{"compound": "Rb2ZnSnTe4", "space_group": "I-42m, #121", "method": "LDA", "C13 [GPa]": 11.24, "C33 [GPa]": 55.55, "C44 [GPa]": 11.11, "Hill-averaged Poisson ratio": 0.263, "longitudinal sound velocity v_l (polycrystalline) [km s⁻¹]": 2.700, "transverse wave speed c_T in a polycrystalline solid [km s⁻¹]": 1.531}
{"compound": "KIrSe2", "space_group": "P-3m1, #164", "method": "optB88-vdW", "C13 [GPa]": 34.92, "C33 [GPa]": 88.62, "C44 [GPa]": 29.54, "Hill-averaged Poisson ratio": 0.278, "longitudinal sound velocity v_l (polycrystalline) [km s⁻¹]": 3.841, "transverse wave speed c_T in a polycrystalline solid [km s⁻¹]": 2.131}